Computed values

WC-type NbN (P-6m2), (11-20) surface, 10.3 Å film / DFT (PBE) / density of states within about 0.2 eV of the Fermi level 0.454 states/eV per atom
Nb (Im-3m) / DFT (PBEsol) / density of states within about 0.2 eV of the Fermi level 1.540 states/eV per atom / mean Fermi velocity 5.545 10⁵ m/s
ordered HfS0.5SeTe0.5 (Cm), atomically thin sheet, 2L / PBE+D3(BJ) (remark: doubtful: differences from other cells or methods may come from unequal k-meshes, smearings or other settings) / density of states within about 0.2 eV of the Fermi level 0.095 states/eV per atom
Rb2SbBr6 (Fm-3m) / DFT (PBEsol) / density of states within about 0.2 eV of the Fermi level 0.320 states/eV per atom